Calculations on Gd-doped monoclinic HfO2 (P21/c) with Gd on 6.25% of cation sites and charge-compensating vacancies on 1.56% of O sites (in-plane lattice fixed to the polar phase's (001) plane at 0% biaxial strain, most stable orientation of this phase, one Hf30Gd2O63 special quasirandom structure) with DFT (LDA) (remark: not checked against measurements) yield a pseudocubic lattice parameter, shortest axis of 4.996 angstrom, a median of the three pseudocubic lattice parameters of 5.199 angstrom and a longest edge of the pseudocubic cell of 5.241 angstrom.

With DFT-PBEsol, we obtain for wurtzite Al0.83Sc0.17N with Ga on 50% of the cation sites (stress-free, one quasi-random Ga24Al16Sc8N48 cell) an a of 3.214 angstrom and a lattice parameter c of 5.136 angstrom.